Computed values

With DD-r2SCAN, we obtain for Se$_\text{O}$ in alpha-quartz silica (total magnetic moment 1 μB for q = +1 and 0 μB for q = 0) (remark: such values missed their lab check) a FWHM at 0 K of the luminescence from electron capture by a centre of charge +1 of 0.64 eV and a photoluminescence linewidth at 0 K for recombination of a valence-band hole with the defect in charge state 0 of 0.64 eV. With DD-r2SCAN, we obtain for N$_\text{i}$ in monoclinic hafnium oxide (total magnetic moment 1 μB for q = +2 and 0 μB for q = +1) (remark: such values missed their lab check) a FWHM at 0 K of the luminescence from electron capture by a centre of charge +2 of 0.47 eV. With HISS, we obtain for Te on O's site in beta-Ga2O3 (space group C2/m) (on the O site with 3 Ga neighbours at a mean 1.91 Å, net spin 1 μB at charge +3 and 0 μB at charge +2) (remark: one charge is never the lowest (negative U); the host also self-traps holes; such values missed their lab check) a photoluminescence linewidth at 0 K for recombination of a valence-band hole with the defect in charge state +2 of 0.47 eV. Calculations on Pt$_\text{Si}$ in 4H-silicon carbide (space group P6$_3$mc) (at a hexagonal (h) Si lattice site, total spin moment 0 μB in the +2 charge state and 1 μB in the +1 charge state) with HISS (remark: such values missed their lab check) yield a FWHM at 0 K of the luminescence from electron capture by a centre of charge +2 of 0.37 eV. With HISS, we obtain for Se$_\text{Si}$–Se$_\text{Si}$ in diamond cubic silicon (total magnetic moment 0 μB for q = +2 and 1 μB for q = +1) (remark: such values missed their lab check) a FWHM at 0 K of the luminescence from electron capture by a centre of charge +2 of 0.05 eV and a photoluminescence linewidth at 0 K for recombination of a valence-band hole with the defect in charge state +1 of 0.06 eV. Calculations on Rh$_\text{i}$ in β-silicon nitride (space group P6$_3$/m) (total magnetic moment 1 μB for q = 0 and 0 μB for q = -1) with r2SCAN (remark: such values missed their lab check) yield a FWHM at 0 K of the luminescence from electron capture by a centre of charge 0 of 0.46 eV. With HISS, we obtain for C$_\text{N}$ in wurtzite aluminum nitride (space group P6$_3$mc) (total magnetic moment 2 μB for q = +1 and 1 μB for q = 0) (remark: such values missed their lab check) a FWHM at 0 K of the luminescence from electron capture by a centre of charge +1 of 0.61 eV. Calculations on Rh$_\text{i}$ in wurtzite gallium nitride (total magnetic moment 0 μB for q = +3 and 1 μB for q = +2) with HISS (remark: such values missed their lab check) yield a FWHM at 0 K of the luminescence from electron capture by a centre of charge +3 of 0.44 eV. Calculations on Pt$_\text{Ge}$ in α-germanium (total magnetic moment 1 μB for q = +1 and 0 μB for q = 0) with r2SCAN (remark: the spin is unsure; such values missed their lab check) yield a FWHM at 0 K of the luminescence from electron capture by a centre of charge +1 of 0.01 eV. Calculations on Co$_\text{i}$ in α-alumina (spin magnetic moments of 0 and 1 μB in charge states +3 and +2, respectively, metastable in charge state +2) with HSE06 (remark: such values missed their lab check) yield a FWHM at 0 K of the luminescence from electron capture by a centre of charge +3 of 0.83 eV. Calculations on Ge on C's site next to a vacancy of C in C (space group Fd-3m) (net spin 1 μB at charge -1 and 0 μB at charge -2) with HISS (remark: such values missed their lab check) yield a FWHM at 0 K of the luminescence from electron capture by a centre of charge -1 of 0.21 eV and a photoluminescence linewidth at 0 K for recombination of a valence-band hole with the defect in charge state -2 of 0.13 eV. With HSE06, we obtain for v$_\text{Si}$ in sinoite (disilicon dinitride oxide) (spin magnetic moments of 0 and 1 μB in charge states 0 and -1, respectively, metastable in charge state -1) (remark: one charge is never the lowest (negative U); such values missed their lab check) a FWHM at 0 K of the luminescence from electron capture by a centre of charge 0 of 0.71 eV and a photoluminescence linewidth at 0 K for recombination of a valence-band hole with the defect in charge state -1 of 0.69 eV. With DD-r2SCAN, we obtain for Ga$_\text{Si}$–v$_\text{Si}$ in zincblende SiGe (ordered alloy, total magnetic moment 0 μB for q = +1 and 1 μB for q = 0) (remark: the same atoms are lower as another defect; such values missed their lab check) a FWHM at 0 K of the luminescence from electron capture by a centre of charge +1 of 0.04 eV.